Na₃LiCl₄ in Pm3̄m, #221 | PBE+D3(BJ) (remark: doubtful: the cell and its end members may not have kept one structure) | ΔH_mix relative to NaCl (Fm3̄m) and LiCl (Fm3̄m): 30.56 meV atom⁻¹